Calculated properties

Crystal	System	Theory	Remark	Core-level Sb 3d5/2 binding energy (from the vacuum level of the adsorbate-free surface, calibrated to one measured line) [eV]
β-Si3N4(0001) with 6.0 NH2 and 6.0 NH per nm²	Sb atom (in Cl2Sb; bonded to 2 Cl, and to N of the surface) of the adsorbed product of the step N-H* + SbCl3 → N-SbCl2* + HCl, coverage 0.67 per nm²	r2SCAN ΔSCF on r2SCAN+rVV10 geometries	its lab check passed, but had no case like this; its calibration, in a metal, may not carry over; the product may have lower forms; less sure, as electrons probably drifted into a level that the hole pulls down	534.76
OH-terminated α-cristobalite SiO2(101) bearing 4.9 single Si–OH groups per square nanometer	Sb atom (in C4H11N2Sb; bonded to 2 N, and to O of the surface) of the adsorbed product of the step O-Sb(NMe2)2* + H → O-Sb(NMe2)(NMeCH2)* + H2 (earlier: Sb(NMe2)3 binds at O-H and loses NMe2 as HNMe2), coverage 0.61 per nm²	r2SCAN ΔSCF on r2SCAN+rVV10 geometries	its lab check passed, but had no case like this; its calibration, in a metal, may not carry over; the product may have lower forms; less sure, as electrons probably drifted into a level that the hole pulls down	535.62